[transition-state theory on r2SCAN+rVV10] bare W(110) surface, reaction [CH2O]* + HfCp(NMe2)3 → NMe2* + [CH2O]Hf(C5H5)(NMe2)2* (HfCp(NMe2)3 = (cyclopentadienyl)tris(dimethylamido)hafnium) at a full inhibitor layer of trimethoxy(propyl)silane (bound by Si(nPr)(OMe)3 → SiC5H13O2* + CH2O* + ½ H2; 2.0 per nm²), lateral cell area 1.48 nm², under 10 Pa of gas (remark: not checked against measurements; from a constrained structure, not a true saddle; the final products' energy is unknown; with estimated vibrations): log10(net TOF / s⁻¹) at 150 °C, without competing reactions = -31.4, log10(net TOF / s⁻¹) at 250 °C, without competing reactions = -26.8, log10(net TOF / s⁻¹) at 350 °C, without competing reactions = -23.6
[r2SCAN+rVV10] non-crystalline TiO2, reaction Ti-O + H2 → Ti-H + H-O of one molecule with one Ti-O bond, single site picked for low TS energy, d(Ti–O) = 1.83 Å, attacked Ti coordination 6 O, leaving O coordination 2 Ti, ∠Ti–O–Ti = 146°, results for the product (remark: a learned potential made the glass; other bonds change too; reducing the cations instead may be far more favourable; the attacked bond doesn't fully break): interatomic distance from the attacked Ti center to the leaving-group O = 1.99 angstrom, Ti–H attack distance (target atom to the attacking atom of the molecule) = 1.88 angstrom, H···H distance (attacking atom of the molecule to transferred atom) = 2.70 angstrom, distance between the leaving O and the transferred H = 1.02 angstrom
[LAK ΔSCF on r2SCAN geometries] amorphous InGaZnO4, Ga atom (neighbours O at 1.90, 1.90, 1.96, 2.00 and 2.01 Å; nearest metal In at 3.12 Å), defect-free, quenched sample 4 (remark: not checked against measurements; a learned potential made the glass): E_B(Ga 2p) − ⟨E_B(Ga 2p, defect-free film)⟩ = -0.09 eV
[PBE0-D3(BJ)] gas-phase reaction Ga(dmap) + H2O → Ga(OH) + Hdmap, dmap: 1-dimethylamino-2-propoxo: absolute wavenumber of the transition state's imaginary normal mode = 764 cm⁻¹, d(O-H) of the breaking bond in the transition state = 1.198 angstrom, d(Ga-O) of the breaking bond in the transition state = 2.159 angstrom, d_TS(O-H), forming bond = 1.213 angstrom, d_TS(Ga-O), forming bond = 2.165 angstrom
[ωB97M-V/SMD//B3LYP-D4 with no outer waters] [Cu(C4H4O5)(H2O)5](aq), octahedral, doublet, ligand bound by 1 carboxyl O, protonated at alcohol O; ligand, in any protonation state: L-malate: IAO partial charge of Cu = 1.44 e, intrinsic atomic orbital charge on the L-malate ligand = -1.57 e, mean IAO fragment charge per aquo ligand = 0.03 e, net atomic charge of the most positive H from IAO population analysis = 0.439 e, spin population on Cu = 0.79
[rev-vdW-DF2] atomic Al adsorbed on Al-terminated θ-CuAl2(001) precovered with 10.9 Al per nm², cell cross-section 1.46 nm^2 (remark: an adsorbed state may be short-lived): net Bader charge of the adsorbate = 0.18 e, ΔΦ_ads = 0.04 eV, harmonic ν_max of the adsorbate = 195 cm⁻¹
[PBEsol on r2SCAN geometries] AlCo [Pm-3m], 1/2[1-11](110) slip, ε_∥ = +2% (biaxial, in-plane, tension positive) (remark: not checked against measurements; the energy rises all the way to the end): γ_us (normal and lateral relaxation) = 1373 mJ/m²
[r2SCAN+rVV10] HfO2 in the tetragonal P42/nmc phase, polar-phase (101) in-plane lattice, ε_∥ = +3%, this phase in its lowest-energy epitaxial orientation (remark: the tetragonal cell is distorted, and is tetragonal only on average): effective coordination number (ECN) of Hf = 6.4, mean bond distance of Hf to its bonded neighbours = 2.126 angstrom, effective coordination number (ECN) of O = 3.3, mean bond distance of O to its bonded neighbours = 2.131 angstrom